DFT results

Q: What does transition-state theory on optB88-vdW//r2SCAN+rVV10 give for the reaction O-H* + HfCp(OMe)3 → O-Hf(C5H5)(OMe)2* + MeOH (HfCp(OMe)3 = (cyclopentadienyl)trimethoxohafnium) at a full inhibitor layer of (dimethylamino)trimethylsilane (bound by SiMe3(NMe2) + H* → SiC3H9* + C2H7N; 2.8 per nm²), less one molecule per cell, on amorphous SiO2 with 4.1 OH/nm² (1.45 nm² cell, gas at 10 Pa) (remark: not checked against measurements; one patch of a glass that a learned potential made; the slab has a lower form; with estimated vibrations)?
A: The Arrhenius activation energy at 250 °C, relative to the adsorbed state is 0.07 eV, the log10(k/s⁻¹) from the adsorbed state at 250 °C is 8.6, the log10 k_r (reverse reaction, k_r in s⁻¹) at 250 °C is 8.2, the Arrhenius activation energy of the gaseous product's desorption step, 250 °C is 0.53 eV, the log10 of the rate coefficient for desorption of the gaseous product in s⁻¹ at 250 °C is 11.8 and the log10 of the reactive uptake coefficient at 250 °C is -1.4.